Q: What does rev-vdW-DF2 give for the reaction N2O* → NO* + N* on Ir(111) precovered with 3.1 acac per nm² (1.61 nm² cell, acac: acetylacetonate) (remark: the layer has a lower arrangement that the search missed; the barrier may be far too high, as the path may not begin at the reactant's lowest pose; the search may have missed a lower arrangement of the layer)?
A: The transition-state N–N bond length for the bond being broken is 1.99 Å, the magnitude of the TS imaginary frequency with the slab atoms held fixed is 357 cm⁻¹, the q$_{Bader}$(ads) at the TS is -0.88 e and the change in forward activation energy on including zero-point energy is -0.04 eV.

Task: estimate the rev-vdW-DF2 result for the splitting of surface-bound N$_{2}$H$_{4}$ into 2 surface-bound NH$_{2}$ fragments on ruthenium(10$\bar{1}$5) with a pre-existing oxygen coverage of 8.9 atoms per nm² (A = 1.35 nm²) (remark: the layer rearranges into a higher form than its reference, and a lower one may exist; the search may have missed a lower arrangement of the layer).
Answer: transition-state N–N bond length for the bond being broken 2.17 Å, magnitude of the TS imaginary frequency with the slab atoms held fixed 250 cm⁻¹, q$_{Bader}$(ads) at the TS -0.06 e and change in forward activation energy on including zero-point energy -0.15 eV